Calculated properties

1. Ag$_2$CuMnF$_8$ (space group C2, No. 5): r2SCAN+U mean Bader charge (Ag) 1.08 e, mean Bader charge (Cu) 1.45 e, mean Bader charge (Mn) 2.04 e, mean Bader charge (F) -0.71 e
2. vanadium(III) oxide chloride (space group Pmmn, No. 59): r2SCAN+U+rVV10 electrons per atom (filled shells, V 3d) 3.1, band centre from the valence band top (filled shells, V 3d) -2.18 eV, electrons per atom (filled shells, O 2p) 5.0, band centre from the valence band top (filled shells, O 2p) -4.31 eV, electrons per atom (filled shells, Cl 3p) 5.4, band centre from the valence band top (filled shells, Cl 3p) -3.19 eV
3. LaNiGeSi (space group Cmcm, No. 63): DFT-r2SCAN states at the Fermi level per eV per atom of its element (La 5d) 0.49, states at the Fermi level per eV per atom of its element (La 4f) 0.081, states at the Fermi level per eV per atom of its element (Ni 3d) 0.40, states at the Fermi level per eV per atom of its element (Ge 4s) 0.028, states at the Fermi level per eV per atom of its element (Ge 4p) 0.24, states at the Fermi level per eV per atom of its element (Si 3p) 0.24
4. Ba$_8$InGa$_2$ (space group Imm2, No. 44): DFT-r2SCAN mean Bader basin volume (Ba) 38.8 Å³, mean Bader basin volume (In) 61.8 Å³, mean Bader basin volume (Ga) 58.1 Å³
5. Li$_3$CuNb$_4$O$_{12}$ (space group P1, No. 1): DFT-HSE06 calculated band gap with spin-orbit coupling 2.54 eV
6. La$_4$Ge$_3$ (space group I$\bar{4}$3d, No. 220): DFT-r2SCAN colour CIELAB (L*) 73, colour CIELAB (a*) -2, colour CIELAB (b*) 1, colour CIELAB (C*) 3
7. Tl$_2$InP$_2$S$_7$ (space group C2/m, No. 12): r2SCAN+rVV10 electrons per atom (filled shells, Tl 6s) 1.9, band centre from the valence band top (filled shells, Tl 6s) -3.80 eV, electrons per atom (filled shells, Tl 6p) 0.9, electrons per atom (filled shells, In 5s) 0.9, band centre from the valence band top (filled shells, In 5s) -6.20 eV, electrons per atom (filled shells, In 5p) 1.6
8. Ca4PdN (space group C2/c): DFT-r2SCAN shear modulus 21.1 GPa, Young's modulus 54.1 GPa, Poisson ratio 0.28, density 3.07 g/cm³, hydrostatic bulk modulus 41.0 GPa, universal anisotropy index 0.54
9. La$_2$MgMnO$_6$ (space group C2/m, No. 12): DFT-HSE06 calculated least direct gap 4.24 eV
10. La$_2$Au$_4$Ga$_3$Sb (space group P$\bar{4}$m2, No. 115): DFT-r2SCAN states at Fermi level with spin-orbit coupling 0.42 per eV per atom
11. technetium tetrachloride (space group Pbca, No. 61): r2SCAN+rVV10 largest spin moment within a sphere 1.85 μB, best other order less best altermagnet -1.0 meV per magnetic atom
12. ZrTa$_2$ (space group P6$_3$/mmc, No. 194): DFT-r2SCAN colour CIELAB (L*) 81, colour CIELAB (a*) 1, colour CIELAB (b*) -2, colour CIELAB (C*) 2